Calculated properties

We ran DFT-PBEsol on MnCdTe$_2$ (No. 160) (at a pressure of 1 GPa) (remark: not the ground state) and found that its magnetization M is 1.25 μB/atom.
When a nanosheet of CrNbS$_4$ (same cell size and shape as CrNbSe$_4$) is calculated with DFT-PBEsol, the magnetization M is 0.47 μB/atom.
When Zr2MnAs2 (P63/mmc) is calculated with DFT-PBE, the magnetization M is 0.19 μB/atom.
We ran revTPSS on CoPdNi (No. 156) and found that its magnetization M is 0.94 μB/atom.
When CdFeO2 (P4/mmm) is calculated with revPBE, the magnetization M is 0.79 μB/atom.
When Mn$_5$FeSn$_2$ (No. 38) is calculated with DFT-PBEsol, the magnetization M is 1.21 μB/atom.
When Cd$_4$FeGaO$_7$ (No. 194) is calculated with DFT-r2SCAN, the magnetization M is 0.39 μB/atom.
When MoVS$_2$Se$_2$ (No. 156) (-3% biaxial strain parallel to (0001)) is calculated with PBE+D3(BJ), the magnetization M is 0.13 μB/atom.
We ran rVV10 on FeOCl (No. 13) (-1.5% uniaxial deformation along [100], cell otherwise fixed) and found that its magnetization M is 0.00 μB/atom.
We ran DFT-PBEsol on Cs4CrPtF12 (R-3m) and found that its magnetization M is 0.11 μB/atom.
When Fe5Mn4Pt (P4/mmm) is calculated with DFT-PBEsol, the magnetization M is 1.45 μB/atom.
We ran TPSS on Pb$_2$TiMnO$_6$ (No. 225) (remark: not the ground state) and found that its magnetization M is 0.30 μB/atom.
When VAl$_3$O$_6$ (No. 146) is calculated with DFT-PBEsol, the magnetization M is 0.20 μB/atom.
We ran DFT-r2SCAN on Nd$_2$O$_2$Se (No. 164) (+2% biaxial strain parallel to (0001)) and found that its magnetization M is 1.20 μB/atom.
When HfTaTi2O8 (Pmmm) (-1% biaxial strain in the (001) plane) is calculated with DFT-PBEsol, the magnetization M is 0.04 μB/atom.
We ran LDA+U on CdCoO$_2$ (No. 166) (-3.6% biaxial strain parallel to (11-20)) and found that its magnetization M is 0.75 μB/atom.
We ran HSEsol on MgNiO$_2$ (No. 12) (remark: not the ground state) and found that its magnetization M is 0.00 μB/atom.
We ran DFT-PBE on SrCaCo$_2$O$_5$ (No. 47) and found that its magnetization M is 0.55 μB/atom.
When ScBi$_2$FeO$_6$ (No. 146) ((0001) biaxial strain, ε$_∥$ = +1%, ε$_⊥$ = 0) is calculated with DFT-PBE, the magnetization M is 0.50 μB/atom.
We ran WC on MnFeNi$_6$ (No. 123) (+0.8% biaxial strain parallel to (001)) and found that its magnetization M is 1.23 μB/atom.
We ran DFT-PBEsol on CrZn$_3$As$_2$Cl$_2$ (No. 35) and found that its magnetization M is 0.50 μB/atom.
When YFe$_2$ (No. 194) (FM) is calculated with DFT-PBE, the magnetization M is 0.97 μB/atom. In experiments on YFe2 (Fd-3m), the saturation moment per atom is 0.97 μB.
When ThCr2Si2-type PrCo2Si2 (I4/mmm) is calculated with DFT-PBE, the magnetization M is 0.39 μB/atom.
We ran PBE+U on K$_4$CaNi$_3$F$_{12}$ (No. 65) and found that its magnetization M is 0.10 μB/atom.
We ran revPBE on Co$_2$NiIn (No. 139) and found that its magnetization M is 0.82 μB/atom.
We ran DFT-PBE on Fe$_3$Ni$_2$In$_8$ (No. 121) and found that its magnetization M is 0.16 μB/atom.
When Pt7CoGeSn3 (Pm) is calculated with DFT-PBE, the magnetization M is 0.00 μB/atom.
When Co3PdMn2 (P3m1) (+4.5% shear strain between [0001] and [11-20]) is calculated with DFT-r2SCAN, the magnetization M is 1.59 μB/atom.
When NbCoCu (Imma) is calculated with DFT-PBEsol, the magnetization M is 0.09 μB/atom.
When FeRhPdSn (No. 216) (at a pressure of 15 GPa) is calculated with DFT-PBEsol, the magnetization M is 0.80 μB/atom.
When NiAu (No. 166) is calculated with RPBE, the magnetization M is 0.22 μB/atom.
We ran DFT (LDA) on Ca$_2$VNbO$_6$ (No. 123) and found that its magnetization M is 0.05 μB/atom.